{"formula": "Cd3Zn2TeSe4", "sg": "Imm2", "xc": "r²SCAN and r²SCAN+rVV10", "highest polar LO phonon frequency [cm^-1]": 230}
{"formula": "Ba3NiON2", "sg": "P4/mmm", "xc": "r²SCAN and PBEsol+U", "highest polar LO phonon frequency [cm^-1]": 787}
{"formula": "Cu2Sc2O5", "sg": "Pna2_1", "xc": "r²SCAN and HSE06", "highest polar LO phonon frequency [cm^-1]": 698}
{"formula": "BaFeN2", "sg": "Cmce", "xc": "r²SCAN and HSE06", "highest polar LO phonon frequency [cm^-1]": 816}
{"formula": "CaY4Si3O13", "sg": "P6_3", "xc": "r2SCAN", "highest polar LO phonon frequency [cm^-1]": 1031}
{"formula": "Y3WO6(BO3)", "sg": "P63", "xc": "r2SCAN", "highest polar LO phonon frequency [cm^-1]": 1382}
{"formula": "CaHfO3", "sg": "Imma", "xc": "r2SCAN", "highest polar LO phonon frequency [cm^-1]": 743}
{"formula": "Na5Nd4Ge4O16F", "sg": "I-4", "xc": "r2SCAN", "highest polar LO phonon frequency [cm^-1]": 838}
{"formula": "Ga2TeS2", "sg": "I4_1md", "xc": "r²SCAN and r²SCAN+rVV10", "highest polar LO phonon frequency [cm^-1]": 374}
{"formula": "ZrTi2Pt4Sb4", "sg": "I-42m", "xc": "r2SCAN", "highest polar LO phonon frequency [cm^-1]": 265}
{"formula": "Sr2MnHfO6", "sg": "C2/m", "xc": "r²SCAN+U and HSE06", "highest polar LO phonon frequency [cm^-1]": 774}
{"formula": "Mg2HgTe3", "sg": "Cc", "xc": "r²SCAN and r²SCAN+rVV10", "highest polar LO phonon frequency [cm^-1]": 280}
{"formula": "Pd2Sc2O7", "sg": "Fd-3m", "xc": "r2SCAN", "highest polar LO phonon frequency [cm^-1]": 719}
{"formula": "AgScCr2O8·2H2O", "sg": "P-1", "xc": "r2SCAN", "highest polar LO phonon frequency [cm^-1]": 3527}
{"formula": "C4H8Cl2NpO3", "sg": "C2/c", "xc": "r²SCAN+rVV10 and HSE06", "highest polar LO phonon frequency [cm^-1]": 3139}
{"formula": "CaNi(CO3)2", "sg": "R-3", "xc": "r²SCAN+U and HSE06", "highest polar LO phonon frequency [cm^-1]": 1574}
{"formula": "Y2MnO4(AsO4)", "sg": "I-4m2", "xc": "r²SCAN+U and HSE06", "highest polar LO phonon frequency [cm^-1]": 937}
{"formula": "MgAs2Se4", "sg": "R-3m", "xc": "r²SCAN and r²SCAN+rVV10", "highest polar LO phonon frequency [cm^-1]": 310}
{"formula": "TlBSe3", "sg": "Cc", "xc": "r2SCAN", "highest polar LO phonon frequency [cm^-1]": 660}
{"formula": "BiCoO(PO4)", "sg": "P2_1/c", "xc": "r²SCAN+U and HSE06", "highest polar LO phonon frequency [cm^-1]": 1117}
{"formula": "MgCr2Se4", "sg": "Fd-3m", "xc": "r²SCAN and HSE06", "highest polar LO phonon frequency [cm^-1]": 316}
{"formula": "AgTaTeO6", "sg": "P-31c", "xc": "r2SCAN", "highest polar LO phonon frequency [cm^-1]": 696}
{"formula": "Zn4O3S", "sg": "I-42m", "xc": "r2SCAN", "highest polar LO phonon frequency [cm^-1]": 526}
{"formula": "SrZn2Ti2O7", "sg": "Imm2", "xc": "r2SCAN", "highest polar LO phonon frequency [cm^-1]": 816}
{"formula": "Cs2MoO2S2", "sg": "P21/c", "xc": "r²SCAN and r²SCAN+rVV10", "highest polar LO phonon frequency [cm^-1]": 909}
{"formula": "YScO3", "sg": "P6_3/mmc", "xc": "r2SCAN", "highest polar LO phonon frequency [cm^-1]": 696}
{"formula": "MgZnSi2P4", "sg": "I-4", "xc": "r2SCAN", "highest polar LO phonon frequency [cm^-1]": 512}
{"formula": "SrCa2WO6", "sg": "R3", "xc": "r2SCAN", "highest polar LO phonon frequency [cm^-1]": 786}
{"formula": "lammerite (Cu3(AsO4)2)", "sg": "P21/c", "xc": "r²SCAN and HSE06", "highest polar LO phonon frequency [cm^-1]": 882}
{"formula": "YBi2ScO6", "sg": "R3", "xc": "r2SCAN", "highest polar LO phonon frequency [cm^-1]": 636}
{"formula": "M-TbTaO4", "xc": "r2SCAN", "highest polar LO phonon frequency [cm^-1]": 834}
{"formula": "C9H17NO6", "sg": "P2_1", "xc": "r²SCAN and r²SCAN+rVV10", "highest polar LO phonon frequency [cm^-1]": 3607}